First-principles data

Within SevenNet-0 (machine-learned potential), Ca2Cu3PdGe2P2 (C2) (+1.6% biaxial strain in the (001) plane) is found to have a volume per atom of 17.3 Å³/atom.